DFT results

- Eu2GaAl3 (R-3m): MACE-MPA-0 (machine-learned potential) formation energy -0.45 eV/atom
- AsTe (P63/mmc), optimized from the NiAs prototype: DFT (PBE) formation energy 0.20 eV/atom
- Li2TaNbO6 (P4/mmm): SevenNet-0 (machine-learned potential) formation energy -2.47 eV/atom
- Cd3In2SnO8 (Cm): MACE-MPA-0 (machine-learned potential) formation energy -1.46 eV/atom
- α-GaPO4 (P3121): DFT (PBEsol) (remark: doubtful: it includes the strain energy of another functional's geometry) formation energy -2.06 eV/atom [lab value: formation enthalpy -1413 kJ/mol (trigonal)]
- Sr2AgAuP2 (P-6m2): DFT (PBEsol) (remark: doubtful: it includes the strain energy of another functional's geometry) formation energy -0.86 eV/atom
- Ni3Ag3Sn2 (Pmm2): MACE-MPA-0 (machine-learned potential) formation energy 0.04 eV/atom
- Ba2ZrPbO6 (P4/mmm): DFT (PBE) (remark: doubtful: it includes the strain energy of another functional's geometry) formation energy -2.47 eV/atom